## Y2Zr2O7 (C2/m), (010) surface, 14.1 Å film
PBEsol results
electron affinity: 1.99 eV

## (11-20) InGa3N2Sb2 surface (R3m), 7.6 Å film
PBEsol results
electron affinity: 4.43 eV